Calculated properties

Formula, System, Method, Remark, Result
hydrogen-terminated 4H-SiC(0001) with one Si-H bond per top-layer Si atom, "etch step (*C)2SiF2 + HF(g) → (*C)SiF3 + *CH (HF breaking the Si-C back bond; once the site has reacted with 1 HF), 0.98 nm² cell", r2SCAN+rVV10, on the hexagonally stacked one of this polytype's two terraces; charges from the smooth valence density, Bader charge on the reacting C in the TS -2.50 e; Bader charge on the reacting Si in the TS 2.99 e; Bader charge on the reacting F in the TS -0.78 e; Bader charge on the reacting H in the TS 0.53 e
bare ruthenium(0001), "reaction HfCp(NMe2)3 → C11H22HfN3* + H* (by C-H scission; HfCp(NMe2)3 = (cyclopentadienyl)tris(dimethylamido)hafnium) at a full inhibitor layer of pyridine (bound by pyridine → pyridine*; 2.5 per nm²), less one molecule per cell,, 1.57 nm² cell", r2SCAN+rVV10, -, Bader charge on the reacting C atom in the transition state -0.32 e; Bader charge on the reacting H atom in the transition state -0.02 e
bare molybdenum(110), "reaction Mo(CO)6 → Mo(CO)5* + CO* at a full inhibitor layer of trimethylamine (bound by NMe3 → C3H8N* + ½ H2; 3.3 per nm²), 1.54 nm² cell", r2SCAN+rVV10, -, Bader charge on the reacting C atom in the transition state 0.16 e
bare W(110), "reaction Mo(PhEt)2 → C16H19Mo* + H* (by C-H scission; Mo(PhEt)2 = bis(ethylbenzene)molybdenum) at a full inhibitor layer of trimethoxy(propyl)silane (bound by Si(nPr)(OMe)3 → SiC5H13O2* + CH2O* + ½ H2; 2.0 per nm²), 1.48 nm² cell", r2SCAN+rVV10, "the inhibitors move aside, over an unknown barrier", Bader charge on the reacting C atom in the transition state -0.24 e; Bader charge on the reacting H atom in the transition state -0.13 e
bare Cu(111), "reaction FC6H4NH2 → C6H5FN* + H* (by C-H scission), 0.88 nm² cell", r2SCAN+rVV10, -, Bader charge on the reacting C atom in the transition state -0.18 e; Bader charge on the reacting H atom in the transition state -0.10 e
pristine TiN(100), "reaction Hf(NMe2)4 → C8H23HfN4* + H* (by C-H scission, on the surface's metal atoms; Hf(NMe2)4 = tetrakis(dimethylamido)hafnium) at a full inhibitor layer of butanal (bound by butanal → C4H7O* + ½ H2; 5.6 per nm²), less one molecule per cell,, 1.78 nm² cell", r2SCAN+rVV10, an unconfirmed saddle, Bader charge on the reacting C atom in the transition state 0.19 e; Bader charge on the reacting H atom in the transition state -0.28 e
"methylated amorphous SiO2 (a model of SiOCH), with 2.8 Si-CH3 and 1.4 OH per nm²", "reaction C-H* + RuO4 → C-(RuO4·H)* at a full inhibitor layer of (dimethylamino)dimethyl(octyl)silane (bound by SiMe2(nOct)(NMe2) + H* → SiC10H23* + C2H7N; 0.7 per nm²), 1.45 nm² cell", r2SCAN+rVV10, an unconfirmed saddle; one patch of a glass that a learned potential made; the slab may have a lower form, Bader charge on the reacting C atom in the transition state -0.86 e; Bader charge on the reacting H atom in the transition state 0.44 e
β-Si3N4(0001) with respective NH2 and NH surface densities of 6.0 and 6.0 nm⁻², "reaction N-SiH2(NEt2)* + N → N-SiH2(NEtCHMe)* + NH (hydrogen abstraction by a radical; following N-H* + SiH2(NEt2)2 → N-SiH2(NEt2)* + HNEt2; the grafted Si is bonded to one NH of the surface), 1.50 nm² cell", r2SCAN+rVV10, charges from the smooth valence density, net Bader charge of the reacting C at the TS 0.36 e; net Bader charge of the reacting H at the TS 0.26 e; net Bader charge of the reacting N at the TS -0.31 e